Task: estimate the HSE03 result for the rock-salt lithium hydride (110) surface (12.6 Å slab).
Answer: theoretical direct gap E_g,dir 3.717 eV